First-principles data

r2SCAN run on CaF2-type cobalt disilicide, Si-site Be, 1 in every 32 substituted finished: lattice constant a = 5.309 Å, mean distance from the doped site to its 4 nearest neighbours = 2.307 Å, change in volume per atom = -0.299 %
PBEsol run on SiWO5 in C2/c, no. 15 finished: lattice constant a = 7.408 Å, lattice constant b = 7.550 Å, lattice constant c = 7.348 Å
r2SCAN run on MgTe in F-43m finished: lattice constant a = 6.460 Å, density = 3.742 g/cm³, mean distance to the nearest neighbour = 2.797 Å, mean distance from Mg to its 4 nearest neighbours = 2.797 Å; vs measured: a = 6.42 Å (zincblende); MgTe (hexagonal, P63mc): density = 3.86 g/cm³
r2SCAN run on CuAg5 in P-3m1, no. 164, Cu-site Pt, 1 in every 4 substituted finished: lattice constant a = 2.864 Å, lattice constant c = 13.93 Å, mean distance from the doped site to its 12 nearest neighbours = 2.811 Å, change in volume per atom = 0.608 %
r2SCAN run on Al2In4P5Sb in P1, no. 1 finished: lattice constant a = 4.156 Å, lattice constant b = 7.189 Å, lattice constant c = 10.95 Å
HSE06 run on chalcopyrite zinc silicon diarsenide, Zn-site W, 1 in every 10 substituted finished: lattice constant a = 5.628 Å, lattice constant c = 10.99 Å, mean distance from the doped site to its 4 nearest neighbours = 2.433 Å, change in volume per atom = 0.384 %
r2SCAN run on Sn6As2Se3S in P-1, no. 2 finished: lattice constant a = 4.145 Å, lattice constant b = 8.322 Å, lattice constant c = 9.324 Å
r2SCAN run on ordered BaS0.25Se0.75 in Pmmm, no. 47, S-site Te, 1 in every 4 substituted finished: lattice constant a = 4.693 Å, lattice constant b = 6.633 Å, lattice constant c = 9.383 Å, mean distance from the doped site to its 6 nearest neighbours = 3.417 Å, change in volume per atom = 1.943 %
r2SCAN run on In2AuNi2 in P4/mbm, no. 127, In-site Hg, 1 in every 12 substituted finished: lattice constant a = 6.875 Å, lattice constant c = 3.394 Å, mean distance from the doped site to its 6 nearest neighbours = 2.656 Å, change in volume per atom = 0.189 %
r2SCAN run on Y2RhGa6 in P-3 finished: lattice constant a = 5.778 Å, lattice constant c = 5.672 Å
r2SCAN run on GaIn2N3 in C2221, no. 20 finished: lattice constant a = 4.855 Å, lattice constant b = 14.40 Å, lattice constant c = 4.824 Å
PBEsol run on L12 Fe3Ge, Fe-site Mg, 1 in every 24 substituted finished: lattice constant a = 3.597 Å, mean distance from the doped site to its 12 nearest neighbours = 2.598 Å, change in volume per atom = 1.139 %